HSEsol gives O-site F (next to 2 Ir and 1 W) in orthorhombic IrWO5 (Amm2, #38) (1 of 20 replaced) a mean density of states in a window of roughly ±0.4 eV centred on E_F of 0.167 states/eV per atom.
optB88-vdW predicts that a rhombohedral HgGa4P4Se(11-20) slab (R3m, #160) (7.8 Å thick) has an E_vac − E_VBM of 5.53 eV.
PET-OMat-S (machine-learned potential) predicts that monoclinic Sr2MgPt2Sn3 (Cm, #8) has an E_form of -0.76 eV per atom.
GGA-PBEsol predicts that the (10-11) surface of Zn4Al (R-3m) (9.6 Å film) has a WF of 4.23 eV.
r²SCAN+rVV10 predicts that a neutral missing Te atom (site 2 of 3) in a sheet of Sb4SeTe5 (20 atoms/cell) (remark: doubtful) has an E_vac − E_VBM of 4.71 eV.
r²SCAN gives a neutral missing P atom in orthorhombic RbPS3 (Immm, #71) (40-atom supercell, referenced to the pure elements) a formation energy of 2.26 eV.
HSE predicts that I substituting for Se in Cs4KCuO2Se (P4/mmm) (1 in 4) has a substitution energy E_sub of 0.49 eV.
r²SCAN+D3(BJ) gives Se-site Bi (site 2 of 2) in trigonal Sn2S3Se (P3m1, #156) (with 16.7% bismuth) (remark: doubtful: a missing or small moment may come from starting with too little spin, or none) a theoretical highest occupied to lowest unoccupied eigenvalue gap of 0.000 eV.
r²SCAN predicts that La2GaTe (Cmcm) has an E_form of -1.25 eV per atom.
SevenNet-0 (machine-learned potential) gives a cubic VIrCoAl(110) slab (F-43m, #216) (8.3 Å thick) a surface energy of 1.80 J/m^2.
HSE06+D3(BJ) predicts that triclinic Zr4I4BrCl3 (P1, #1) has a directionally averaged hole effective mass (harmonic mean) of 0.990 m₀ and a mixing enthalpy with respect to Cm ZrICl and Cm ZrIBr of 0.928 meV per atom.
HSE predicts that the (001) surface of RbKS (Pnma) (9.4 Å film) has an electron affinity χ of 0.93 eV.
r²SCAN gives a monoclinic Sr2AlGeAs(010) slab (P21/m, #11) (12.8 Å thick) an electron affinity χ of 2.82 eV.
r²SCAN gives a neutral Mg-on-Zn antisite (site 2 of 3) in monoclinic MgZnSe2 (Cm, #8) (24 atoms/cell) a mean radial shift ⟨Δr⟩ of the defect's first neighbours (negative if inward) of 0.079 Å and a displacement d_max of the most displaced host atom of 0.096 Å.
rVV10 predicts that monoclinic NbTi2Sn2S10 (C2/m, #12) has a mean density of states in a window of roughly ±0.4 eV centred on E_F of 0.266 states/eV per atom, a polycrystalline shear modulus in the Voigt-Reuss-Hill approximation of 22.55 GPa, an aggregate Young's modulus Y (VRH) of 56.59 GPa and a Poisson's ratio ν_H in the Hill approximation of 0.255.
GGA-PBEsol predicts that a double perovskite LiLa2ReO6(010) slab (5.7 Å thick) has a largest atomic spin magnetic moment of 0.000 μ_B.